Calculated properties

B-ditantalum pentoxide (space group C2/c, monoclinic), Ar interstitial defect (Ar_i) by r2SCAN meta-GGA (remark: this charge state isn't settled) → distance from the Ar atom to its nearest neighbour, O (charge +4) 2.52 Å
cubic MgO (magnesium monoxide) (space group Fm-3m, cubic), Ar interstitial defect (Ar_i) by r2SCAN meta-GGA → distance from the Ar atom to its nearest neighbour, O (charge 0) 2.14 Å